Computed values

At the r2SCAN+rVV10 level, BaMgAgSb2 in I-4m2 shows a states at the Fermi level of 0.38 per eV per atom.
According to DFT-r2SCAN, Ni2PtAl3 in P4/mmm has a states at the Fermi level of 0.36 per eV per atom.
At the DFT-r2SCAN level, Mg6Rh2Ag in P42/mnm shows a states at the Fermi level of 0.41 per eV per atom.
At the r2SCAN+rVV10 level, Tb7RuI12 in R-3 shows a states at the Fermi level of 0.30 per eV per atom.
According to DFT-r2SCAN, Cu2ZrIn in P63/mmc has a states at the Fermi level of 0.35 per eV per atom.
At the DFT-r2SCAN level, Sc2PtGa3 in Pmm2 shows a states at the Fermi level of 0.48 per eV per atom.
At the DFT-r2SCAN level, CrNiIr6 in P4/mmm shows a states at the Fermi level of 0.80 per eV per atom.
At the DFT-r2SCAN level, NbVMo4 in P4/mmm shows a states at the Fermi level of 0.46 per eV per atom.